Calculations on H2 adsorbed on amorphous WO3 with 4.1 OH per nm² (a model of tungsten's native oxide), carrying the product of O-H* + Ru(acac)2(CO)2 → O-Ru(acac)(CO)2* + Hacac (1.46 nm² periodic slab model) with r²SCAN+rVV10 (remark: not checked against measurements; one patch of a glass that a learned potential made; the precursor's own reaction is doubtful) yield a molecular adsorption energy, E(surface + molecule) − E(surface) − E(molecule) of -0.09 eV.